DFT results

H-covered Si₀.₅Ge₀.₅(100)(2×1) (two H per dimer, one on each atom), recoil ejection of GeH from the surface, kick along the outward normal to the group GeH as a whole, which has 1 Ge-Ge and 2 Ge-Si bonds to the surface and whose Ge lies 1.46 Å below the highest atom, 1.22 nm² cell at 0 K, one trajectory after a recoil of 9.53 eV / r²SCAN molecular dynamics / normal component of the GeH kinetic energy after 10.32 fs 8.67 eV / normal component of the GeH kinetic energy after 21.69 fs 6.73 eV / normal component of the GeH kinetic energy after 35.46 fs 4.57 eV / normal component of the GeH kinetic energy after 50.18 fs 3.43 eV / normal component of the GeH kinetic energy after 68.05 fs 2.56 eV / normal component of the GeH kinetic energy after 88.24 fs 1.92 eV